Computed values

| Compound | Symmetry | Theory | Result |
|---|---|---|---|
| Ta<sub>2</sub>WRh<sub>9</sub> | P4/mmm | r²SCAN | bulk modulus 294 GPa |
| Sr2Ca2Pt3 | R-3m | r²SCAN | mean Bader basin volume (Sr) 21.5 Å³; mean Bader basin volume (Ca) 13.7 Å³; mean Bader basin volume (Pt) 37.0 Å³ |
| Sn<sub>3</sub>TeSe<sub>3</sub> | P2<sub>1</sub>/m | r2SCAN+rVV10 | shear modulus 13.8 GPa; Young's modulus 36.2 GPa; Poisson ratio 0.31; density 5.80 g/cm³; hydrostatic bulk modulus 29.6 GPa; universal anisotropy index 1.4 |
| AlAmTeO<sub>6</sub> | P-31c | r²SCAN | effective density of valence states at 300 K 1.1e+21 per cm³; distance to the next valence band of its spin 0.00 eV; distance to the valence top of the other spin 2.24 eV |
| Mg<sub>2</sub>IrAg | Fm-3m | r²SCAN | reflectance (450 nm) 54 %; reflectance (550 nm) 65 %; reflectance (633 nm) 70 %; reflectance (650 nm) 69 % |
| TlBa2YO5 | Cmc21 | r²SCAN | mean electron mass 0.41 electron masses |
| La<sub>2</sub>Al<sub>3</sub>Si<sub>2</sub> | C2/m | r²SCAN | states at the Fermi level 0.41 per eV per atom |
| Sr2LaV3O9 | C2/m | r2SCAN+U | calculated band gap 0.41 eV |